Calculated properties

VInSbO6 (C2/c) by r²SCAN+U shifted to the HSE06 gap -> photon energy at which the direct absorption coefficient reaches 1 μm⁻¹ 2.77 eV, theoretical absorption edge offset above Eg 0.10 eV, photon energy at which the direct absorption coefficient reaches 10 μm⁻¹ 2.93 eV, α_direct at λ = 589 nm 0.00 per μm, theoretical maximum power conversion efficiency of a 0.5 μm thick solar cell from direct absorption 6.2 %
IrNiKBr6 (P312) by r²SCAN+U+rVV10 -> potassium 3p occupation number per atom 6.0, band center ε_3p − E_VBM of occupied K states -13.07 eV, nickel 3d occupation number per atom 8.3, band center ε_3d − E_VBM of occupied Ni states -4.01 eV, iridium 5d occupation number per atom 7.6, band center ε_5d − E_VBM of occupied Ir states -2.08 eV
Pu2MnK3S6 (C2/m) by r²SCAN+rVV10 -> Pu 5f-band center vs. EF (occupied states) -1.46 eV, sulfur 3p occupation number per atom 4.8, S 3p-band center vs. EF (occupied states) -2.82 eV
Ho5PdBi2 (Pnma) by r²SCAN+rVV10 -> heat of formation -0.83 eV atom⁻¹
Zn3Ca4Ge (R-3m) by DFT-r2SCAN -> Drude plasma frequency 4.67 eV, RMS Fermi velocity 5.61 ×10⁵ m/s, figure of merit ρ0λ 13.3 ×10⁻¹⁶ Ω m², minimum plasma frequency 4.51 eV, maximum plasma frequency 4.75 eV, resistivity–mean free path product along the best axis 12.9 ×10⁻¹⁶ Ω m²
In2Sr3Ge4 (C2/m) by DFT-r2SCAN -> CIELAB lightness L* 77, color coordinate a* 0.00, CIE 1976 b* coordinate -2, chroma in the CIE L*a*b* colour space 2
Cu4ZrY2Si4 (Immm) by DFT-r2SCAN -> partial DOS of Y 4d states at EF per eV and Y atom 0.39, partial DOS of Zr 4d states at EF per eV and Zr atom 0.99, partial DOS of Cu 3d states at EF per eV and Cu atom 0.082, partial DOS of Si 3p states at EF per eV and Si atom 0.17
Ti2Mn6Ca7SrO22 (P1) by r²SCAN+U -> average volume per atom 11.5 A^3/atom
AuCuPt (I4mm) by DFT-r2SCAN -> compression modulus 193 GPa
Zn3GdAs3 (P63/mmc) by DFT-r2SCAN -> heat of formation -0.67 eV atom⁻¹
Sn2NpNa3Se6 (C2/m) by r²SCAN+rVV10 -> DOS at the Fermi level 0.32 per eV per atom
W3NbTa6 (P21/m) by DFT-r2SCAN -> total DOS at the Fermi energy calculated with SOC 0.97 per eV per atom, E_coh (SOC) 7.48 eV atom⁻¹